{"compound": "Li diffusion along the Σ11 (113)[1-10] symmetric tilt grain boundary in fcc Rh", "method": "DFT (r2SCAN)", "remark": "this method missed its lab check", "migration barrier of the pair of substitutional Li and a vacancy on Rh sites (along [1-10]) [eV]": 1.06, "migration barrier of the pair of substitutional Li and a vacancy on Rh sites (along [33-2]) [eV]": 1.79, "migration barrier of the Li interstitial or interstitialcy (along [1-10]) [eV]": 2.03, "migration barrier of the Li interstitial or interstitialcy (along [33-2]) [eV]": 2.18}